triclinic Cd₂Si₃Se₇S (P1, triclinic), bands: hse06, direction: fastest, kelvin: 300, field: 100, length: 50 by ensemble Monte Carlo (on r²SCAN's valleys corrected by HSE06) → maximum drift velocity of electrons 1.07 10⁷ cm/s, field at which electrons reach 90% of their maximum velocity 88 kV/cm, drift velocity of electrons at 100 kV/cm 1.02 10⁷ cm/s, mean energy of electrons at 100 kV/cm 0.121 eV, mean velocity of electrons over their first 50 nm at 100 kV/cm 1.02 10⁷ cm/s, electron mobility along the field by Monte Carlo 170 cm²/(V s)
InAlP2 (I212121), bands: hse06, direction: fastest, kelvin: 300, field: 100, length: 50 by ensemble Monte Carlo (on r²SCAN's valleys corrected by HSE06) → maximum drift velocity of electrons 1.05 10⁷ cm/s, field at which electrons reach 90% of their maximum velocity 31 kV/cm, fall of the electrons' velocity between the field of its maximum and twice that field 9 %, drift velocity of electrons at 100 kV/cm 0.96 10⁷ cm/s, mean energy of electrons at 100 kV/cm 0.198 eV, mean velocity of electrons over their first 50 nm at 100 kV/cm 1.26 10⁷ cm/s
rhombohedral Mg₂In₄Se₃S₅ (R3m, rhombohedral), bands: r2scan, direction: fastest, kelvin: 300, field: 100, length: 50 by Monte Carlo on r²SCAN's valleys → maximum drift velocity of electrons 1.13 10⁷ cm/s, field at which electrons reach 90% of their maximum velocity 140 kV/cm, drift velocity of electrons at 100 kV/cm 0.81 10⁷ cm/s, mean energy of electrons at 100 kV/cm 0.072 eV, mean velocity of electrons over their first 50 nm at 100 kV/cm 0.77 10⁷ cm/s, electron mobility along the field by Monte Carlo 110 cm²/(V s)
rhombohedral NaLaCd₂Te₂S₂ (R3̄m, rhombohedral), bands: hse06, direction: fastest, kelvin: 300, field: 100, length: 50 by ensemble Monte Carlo (on r²SCAN's valleys corrected by HSE06) → maximum drift velocity of electrons 0.68 10⁷ cm/s, field at which electrons reach 90% of their maximum velocity 25 kV/cm, field at the electrons' peak velocity 37 kV/cm, fall of the electrons' velocity between the field of its maximum and twice that field 24 %, drift velocity of electrons at 100 kV/cm 0.47 10⁷ cm/s, mean energy of electrons at 100 kV/cm 0.193 eV
trigonal InGaSe₃ (P3m1, trigonal), bands: hse06, direction: fastest, kelvin: 300, field: 100, length: 50 by ensemble Monte Carlo (on r²SCAN's valleys corrected by HSE06) → maximum drift velocity of electrons 1.63 10⁷ cm/s, field at which electrons reach 90% of their maximum velocity 20 kV/cm, field at the electrons' peak velocity 27 kV/cm, fall of the electrons' velocity between the field of its maximum and twice that field 31 %, drift velocity of electrons at 100 kV/cm 0.80 10⁷ cm/s, mean energy of electrons at 100 kV/cm 0.779 eV
monoclinic ZnBeS₂ (Cm, monoclinic), bands: hse06, direction: fastest, kelvin: 300, field: 100, length: 50, mass: 0.23, alpha: 1.16 by ensemble Monte Carlo (on r²SCAN's valleys corrected by HSE06, with an input set by hand) (remark: with an input chosen by hand) → maximum drift velocity of electrons 1.55 10⁷ cm/s, field at which electrons reach 90% of their maximum velocity 130 kV/cm, fall of the electrons' velocity between the field of its maximum and twice that field 14 %, drift velocity of electrons at 100 kV/cm 1.27 10⁷ cm/s, mean energy of electrons at 100 kV/cm 0.077 eV, mean velocity of electrons over their first 50 nm at 100 kV/cm 1.20 10⁷ cm/s
tetragonal LiZn₂AlS₄ (I4̄, tetragonal), bands: hse06, direction: fastest, kelvin: 300, field: 100, length: 50 by ensemble Monte Carlo (on r²SCAN's valleys corrected by HSE06) → maximum drift velocity of electrons 1.64 10⁷ cm/s, field at which electrons reach 90% of their maximum velocity 89 kV/cm, field at the electrons' peak velocity 120 kV/cm, fall of the electrons' velocity between the field of its maximum and twice that field 24 %, drift velocity of electrons at 100 kV/cm 1.57 10⁷ cm/s, mean energy of electrons at 100 kV/cm 0.142 eV
orthorhombic AgHgInS₃ (C222₁, orthorhombic), bands: hse06, direction: fastest, kelvin: 300, field: 100, length: 50, alpha: 1.27 by ensemble Monte Carlo (on r²SCAN's valleys corrected by HSE06, with an input set by hand) (remark: with an input chosen by hand) → maximum drift velocity of electrons 1.97 10⁷ cm/s, field at which electrons reach 90% of their maximum velocity 23 kV/cm, field at the electrons' peak velocity 31 kV/cm, mean velocity of electrons over their first 50 nm at 100 kV/cm 3.54 10⁷ cm/s, electron mobility along the field by Monte Carlo 850 cm²/(V s)
InAl3P4 (Pmn21), bands: hse06, direction: fastest, kelvin: 300, field: 100, length: 50 by ensemble Monte Carlo (on r²SCAN's valleys corrected by HSE06) → maximum drift velocity of electrons 1.06 10⁷ cm/s, field at which electrons reach 90% of their maximum velocity 52 kV/cm, fall of the electrons' velocity between the field of its maximum and twice that field 6 %, drift velocity of electrons at 100 kV/cm 1.05 10⁷ cm/s, mean energy of electrons at 100 kV/cm 0.166 eV, mean velocity of electrons over their first 50 nm at 100 kV/cm 1.16 10⁷ cm/s
Cd2InAlSb2Te2 (C2), bands: hse06, direction: fastest, kelvin: 300, field: 100, length: 50 by ensemble Monte Carlo (on r²SCAN's valleys corrected by HSE06) → maximum drift velocity of electrons 1.45 10⁷ cm/s, field at which electrons reach 90% of their maximum velocity 5.4 kV/cm, field at the electrons' peak velocity 7.6 kV/cm, fall of the electrons' velocity between the field of its maximum and twice that field 21 %, drift velocity of electrons at 100 kV/cm 0.50 10⁷ cm/s, mean energy of electrons at 100 kV/cm 0.769 eV
orthorhombic CaAl₂Se₄ (Cccm, orthorhombic), bands: hse06, direction: fastest, kelvin: 300, field: 100, length: 50 by ensemble Monte Carlo (on r²SCAN's valleys corrected by HSE06) → maximum drift velocity of electrons 0.83 10⁷ cm/s, field at which electrons reach 90% of their maximum velocity 120 kV/cm, fall of the electrons' velocity between the field of its maximum and twice that field 15 %, drift velocity of electrons at 100 kV/cm 0.69 10⁷ cm/s, mean energy of electrons at 100 kV/cm 0.067 eV, mean velocity of electrons over their first 50 nm at 100 kV/cm 0.68 10⁷ cm/s
MgBeSi2As4 (I-4), bands: hse06, direction: fastest, kelvin: 300, field: 100, length: 50 by ensemble Monte Carlo (on r²SCAN's valleys corrected by HSE06) → maximum drift velocity of electrons 1.10 10⁷ cm/s, field at which electrons reach 90% of their maximum velocity 19 kV/cm, fall of the electrons' velocity between the field of its maximum and twice that field 10 %, drift velocity of electrons at 100 kV/cm 0.90 10⁷ cm/s, mean energy of electrons at 100 kV/cm 0.252 eV, mean velocity of electrons over their first 50 nm at 100 kV/cm 1.36 10⁷ cm/s
trigonal Cd₃InAsS₃ (P3m1, trigonal) by ensemble Monte Carlo (on r²SCAN's valleys corrected by HSE06) → maximum drift velocity of electrons 1.92 10⁷ cm/s, field at which electrons reach 90% of their maximum velocity 25 kV/cm, electron mobility along the field by Monte Carlo 1000 cm²/(V s), mean velocity of electrons over their first 50 nm at 100 kV/cm 3.28 10⁷ cm/s
tetragonal AgHgZnInS₄ (I4̄, tetragonal), bands: hse06, direction: fastest, kelvin: 300, field: 100, length: 50 by ensemble Monte Carlo (on r²SCAN's valleys corrected by HSE06) → maximum drift velocity of electrons 1.99 10⁷ cm/s, field at which electrons reach 90% of their maximum velocity 32 kV/cm, field at the electrons' peak velocity 42 kV/cm, fall of the electrons' velocity between the field of its maximum and twice that field 32 %, drift velocity of electrons at 100 kV/cm 1.19 10⁷ cm/s, mean energy of electrons at 100 kV/cm 1.045 eV
tetragonal AZTS (I4̄2m, tetragonal), bands: hse06, direction: fastest, kelvin: 300, field: 100, length: 50 by ensemble Monte Carlo (on r²SCAN's valleys corrected by HSE06) → maximum drift velocity of electrons 1.69 10⁷ cm/s, field at which electrons reach 90% of their maximum velocity 30 kV/cm, field at the electrons' peak velocity 43 kV/cm, fall of the electrons' velocity between the field of its maximum and twice that field 24 %, drift velocity of electrons at 100 kV/cm 1.17 10⁷ cm/s, mean energy of electrons at 100 kV/cm 0.523 eV
tetragonal CuHgCdAlTe₄ (I4̄, tetragonal), bands: hse06, direction: fastest, kelvin: 300, field: 100, length: 50 by ensemble Monte Carlo (on r²SCAN's valleys corrected by HSE06) → maximum drift velocity of electrons 1.32 10⁷ cm/s, field at which electrons reach 90% of their maximum velocity 8.2 kV/cm, field at the electrons' peak velocity 11 kV/cm, fall of the electrons' velocity between the field of its maximum and twice that field 21 %, drift velocity of electrons at 100 kV/cm 0.60 10⁷ cm/s, mean energy of electrons at 100 kV/cm 0.685 eV
orthorhombic Cd₂InAsS₂ (Cmc2₁, orthorhombic), bands: hse06, direction: fastest, kelvin: 300, field: 100, length: 50 by ensemble Monte Carlo (on r²SCAN's valleys corrected by HSE06) → maximum drift velocity of electrons 2.28 10⁷ cm/s, field at which electrons reach 90% of their maximum velocity 21 kV/cm, field at the electrons' peak velocity 27 kV/cm, fall of the electrons' velocity between the field of its maximum and twice that field 32 %, drift velocity of electrons at 100 kV/cm 1.06 10⁷ cm/s, mean energy of electrons at 100 kV/cm 1.231 eV
chalcopyrite BeGeAs₂, bands: hse06, direction: fastest, kelvin: 300, field: 100, length: 50 by ensemble Monte Carlo (on r²SCAN's valleys corrected by HSE06) → maximum drift velocity of electrons 0.77 10⁷ cm/s, field at which electrons reach 90% of their maximum velocity 22 kV/cm, fall of the electrons' velocity between the field of its maximum and twice that field 8 %, drift velocity of electrons at 100 kV/cm 0.67 10⁷ cm/s, mean energy of electrons at 100 kV/cm 0.272 eV, mean velocity of electrons over their first 50 nm at 100 kV/cm 1.03 10⁷ cm/s
tetragonal Ga₂Se₅ (I4/m, tetragonal), bands: hse06, direction: fastest, kelvin: 300, field: 100, length: 50 by ensemble Monte Carlo (on r²SCAN's valleys corrected by HSE06) (remark: with couplings borrowed from higher states) → maximum drift velocity of electrons 0.48 10⁷ cm/s, field at which electrons reach 90% of their maximum velocity 49 kV/cm, fall of the electrons' velocity between the field of its maximum and twice that field 2 %, drift velocity of electrons at 100 kV/cm 0.49 10⁷ cm/s, mean energy of electrons at 100 kV/cm 0.103 eV, mean velocity of electrons over their first 50 nm at 100 kV/cm 0.51 10⁷ cm/s
hexagonal aluminium monosulfide (P6₃/mmc, hexagonal), bands: hse06, direction: fastest, kelvin: 300, field: 100, length: 50 by ensemble Monte Carlo (on r²SCAN's valleys corrected by HSE06) (remark: still rising where the simulation ends) → maximum drift velocity of electrons 1.02 10⁷ cm/s
orthorhombic Li₂Ge₂S₅ (Pmm2, orthorhombic), bands: hse06, direction: fastest, kelvin: 300, field: 100, length: 50 by ensemble Monte Carlo (on r²SCAN's valleys corrected by HSE06) (remark: with couplings borrowed from higher states) → maximum drift velocity of electrons 1.68 10⁷ cm/s, field at which electrons reach 90% of their maximum velocity 170 kV/cm, fall of the electrons' velocity between the field of its maximum and twice that field 12 %, drift velocity of electrons at 100 kV/cm 1.17 10⁷ cm/s, mean energy of electrons at 100 kV/cm 0.059 eV, mean velocity of electrons over their first 50 nm at 100 kV/cm 1.12 10⁷ cm/s
hexagonal Ga₃AsP₂ (P6₃mc, hexagonal), bands: hse06, direction: fastest, kelvin: 300, field: 100, length: 50 by ensemble Monte Carlo (on r²SCAN's valleys corrected by HSE06) → maximum drift velocity of electrons 1.01 10⁷ cm/s, field at which electrons reach 90% of their maximum velocity 61 kV/cm, fall of the electrons' velocity between the field of its maximum and twice that field 10 %, drift velocity of electrons at 100 kV/cm 1.01 10⁷ cm/s, mean energy of electrons at 100 kV/cm 0.178 eV, mean velocity of electrons over their first 50 nm at 100 kV/cm 1.14 10⁷ cm/s
triclinic AgMgBe₂AlTe₅ (P1, triclinic), bands: hse06, direction: fastest, kelvin: 300, field: 100, length: 50 by ensemble Monte Carlo (on r²SCAN's valleys corrected by HSE06) → maximum drift velocity of electrons 0.86 10⁷ cm/s, field at which electrons reach 90% of their maximum velocity 100 kV/cm, fall of the electrons' velocity between the field of its maximum and twice that field 14 %, drift velocity of electrons at 100 kV/cm 0.77 10⁷ cm/s, mean energy of electrons at 100 kV/cm 0.076 eV, mean velocity of electrons over their first 50 nm at 100 kV/cm 0.76 10⁷ cm/s
MgInGaSnP4 (I-4), bands: hse06, direction: fastest, kelvin: 300, field: 100, length: 50, height: 0.49 by ensemble Monte Carlo (on r²SCAN's valleys corrected by HSE06, with an input set by hand) (remark: with an input chosen by hand) → maximum drift velocity of electrons 2.05 10⁷ cm/s, field at which electrons reach 90% of their maximum velocity 14 kV/cm, field at the electrons' peak velocity 20 kV/cm, fall of the electrons' velocity between the field of its maximum and twice that field 29 %, drift velocity of electrons at 100 kV/cm 0.91 10⁷ cm/s, mean energy of electrons at 100 kV/cm 0.634 eV
hexagonal gallium monophosphide (P6₃mc, hexagonal), bands: hse06, direction: fastest, kelvin: 300, field: 100, length: 50, screening: 0.0237 by ensemble Monte Carlo (on r²SCAN's valleys corrected by HSE06, with an input set by hand) (remark: with an input chosen by hand) → maximum drift velocity of electrons 1.16 10⁷ cm/s, field at which electrons reach 90% of their maximum velocity 63 kV/cm, fall of the electrons' velocity between the field of its maximum and twice that field 11 %, drift velocity of electrons at 100 kV/cm 1.15 10⁷ cm/s, mean energy of electrons at 100 kV/cm 0.147 eV, mean velocity of electrons over their first 50 nm at 100 kV/cm 1.26 10⁷ cm/s
rhombohedral Li₂MgSe₂ (R3m, rhombohedral), bands: hse06, direction: fastest, kelvin: 300, field: 100, length: 50 by ensemble Monte Carlo (on r²SCAN's valleys corrected by HSE06) → maximum drift velocity of electrons 1.37 10⁷ cm/s, field at which electrons reach 90% of their maximum velocity 95 kV/cm, fall of the electrons' velocity between the field of its maximum and twice that field 14 %, drift velocity of electrons at 100 kV/cm 1.27 10⁷ cm/s, mean energy of electrons at 100 kV/cm 0.113 eV, mean velocity of electrons over their first 50 nm at 100 kV/cm 1.26 10⁷ cm/s
tetragonal NaInP₂ (P4̄2₁m, tetragonal), bands: hse06, direction: fastest, kelvin: 300, field: 100, length: 50, deformation: 0.5 by ensemble Monte Carlo (on r²SCAN's valleys corrected by HSE06, with an input set by hand) (remark: with an input chosen by hand) → maximum drift velocity of electrons 0.98 10⁷ cm/s, field at which electrons reach 90% of their maximum velocity 59 kV/cm, fall of the electrons' velocity between the field of its maximum and twice that field 19 %, drift velocity of electrons at 100 kV/cm 0.97 10⁷ cm/s, mean energy of electrons at 100 kV/cm 0.259 eV, mean velocity of electrons over their first 50 nm at 100 kV/cm 1.16 10⁷ cm/s
LiIn2AsS2 (I-4m2), bands: hse06, direction: fastest, kelvin: 300, field: 100, length: 50, mass: 0.085, alpha: 1.36 by ensemble Monte Carlo (on r²SCAN's valleys corrected by HSE06, with an input set by hand) (remark: with an input chosen by hand) → maximum drift velocity of electrons 2.41 10⁷ cm/s, field at which electrons reach 90% of their maximum velocity 22 kV/cm, field at the electrons' peak velocity 30 kV/cm, fall of the electrons' velocity between the field of its maximum and twice that field 34 %, drift velocity of electrons at 100 kV/cm 1.10 10⁷ cm/s, mean energy of electrons at 100 kV/cm 0.870 eV
orthorhombic BeSiS₃ (C222₁, orthorhombic), bands: r2scan, direction: fastest, kelvin: 300, field: 20, length: 50 by Monte Carlo on r²SCAN's valleys → maximum drift velocity of electrons 1.19 10⁷ cm/s, field at which electrons reach 90% of their maximum velocity 120 kV/cm, fall of the electrons' velocity between the field of its maximum and twice that field 9 %, drift velocity of electrons at 20 kV/cm 0.47 10⁷ cm/s, mean energy of electrons at 20 kV/cm 0.059 eV, mean velocity of electrons over their first 50 nm at 20 kV/cm 0.41 10⁷ cm/s
trigonal platinum disulphide (P3̄m1, trigonal), bands: hse06, direction: fastest, kelvin: 300, field: 100, length: 50 by ensemble Monte Carlo (on r²SCAN's valleys corrected by HSE06) (remark: with couplings borrowed from higher states) → maximum drift velocity of electrons 0.60 10⁷ cm/s, field at which electrons reach 90% of their maximum velocity 67 kV/cm, fall of the electrons' velocity between the field of its maximum and twice that field 4 %, drift velocity of electrons at 100 kV/cm 0.59 10⁷ cm/s, mean energy of electrons at 100 kV/cm 0.095 eV, mean velocity of electrons over their first 50 nm at 100 kV/cm 0.61 10⁷ cm/s
tetragonal ordered Mg₀.₅Zn₀.₅S (P4̄m2, tetragonal), bands: hse06, direction: fastest, kelvin: 300, field: 100, length: 50, deformation: 0.5 by ensemble Monte Carlo (on r²SCAN's valleys corrected by HSE06, with an input set by hand) (remark: with an input chosen by hand) → maximum drift velocity of electrons 1.50 10⁷ cm/s, field at which electrons reach 90% of their maximum velocity 76 kV/cm, field at the electrons' peak velocity 98 kV/cm, fall of the electrons' velocity between the field of its maximum and twice that field 43 %, drift velocity of electrons at 100 kV/cm 1.51 10⁷ cm/s, mean energy of electrons at 100 kV/cm 0.254 eV
wurtz-stannite Cu₂MgSiSe₄ by ensemble Monte Carlo (on r²SCAN's valleys corrected by HSE06) → maximum drift velocity of electrons 1.38 10⁷ cm/s, mean velocity of electrons over their first 50 nm at 100 kV/cm 2.19 10⁷ cm/s, drift velocity of electrons at 100 kV/cm 0.83 10⁷ cm/s